Simulation summary

r2SCAN meta-GGA gives CdSnSe₂ (P3m1) (cell parameters taken from PbCdSe₂) a mean distance to the nearest neighbour of 2.751 Å and a mean distance from the Sn site to its 4 nearest neighbours of 2.942 Å. AM05 predicts that hexagonal-diamond Ge (P63/mmc) (+1.5% shear strain between [0001] and [1-100]) has an energy relative to the unstrained cell of 0.675 meV/atom and a shear stress of 0.569 GPa. DFT (PBEsol) predicts that Co₂RhSc₃ (I4/mmm) (I4/mmm chemical order, 56% hetero-pairs) has a magnetic moment of 0.03 μB/atom. PBEsol+DMFT predicts that Co₆NiTi (I4/mmm) has a largest lasting moment of a d shell in the paramagnet of 0.518 μB, a largest instantaneous moment of a d shell of 1.615 μB and a mass enhancement of the quasiparticles of 1.950.